DFT-PBE predicts that the (0001) surface of β-Ge3N4 [P63/m] (4.7 Å film) has a surface formation energy of 2.00 J m⁻².

DFT-PBEsol predicts that tetragonal BaNi2As2(100) surface [I4/mmm] (film thickness 8.2 Å) has a surface formation energy of 0.79 J m⁻².